Compound	Case	Functional	Remark	¹⁷O NMR quadrupolar coupling parameter C_Q [MHz]	Asymmetry η$_Q$ of the quadrupole coupling tensor
non-crystalline In–Ga–Zn oxide with [In]:[Ga]:[Zn] = 1:1:2	O atom (bonded to 2 In and 2 Zn; 2.65 Å from the defect) at interstitial H (charge +1; as a hydroxyl; nearest metals Ga at 2.5 Å, Zn at 2.6 Å, Ga at 2.7 Å, In at 2.7 Å and In at 2.8 Å)	r²SCAN	such values missed their lab check; a learned potential made the glass; includes a lasting rearrangement of the glass	1.73	0.47